Calculated properties

The reaction SiH3CH3(g) → SiH3* + CH3* (dissociative adsorption; SiH3 goes to the Sn atom and CH3 to the Ge atom) at neighbouring atoms of two dimers in one row (bare Ge and bare Sn) on otherwise H-covered Ge(001) with a (2×1) reconstruction (2.56 nm² cell) was studied in r2SCAN+rVV10 (remark: not checked against measurements), where its adsorption energy before reaction (negative if bound) equals -0.53 eV and its reaction energy relative to the separated reactants equals -1.48 eV.